Computed values

## NbYO4 (space group P2/c, #13), Mo_Nb, 1 in 4
optB88-vdW results
remark: doubtful: it includes the strain energy of another functional's geometry
ΔE_sub: 3.15 eV

## (110) CdO surface (space group F-43m, #216), 14.2 Å film
DFT-LDA results
computed bandgap energy: 0.27 eV
expt.: bulk CdO (Fm-3m): optical gap 2.1 eV (mostly optical values, may exceed electronic gap)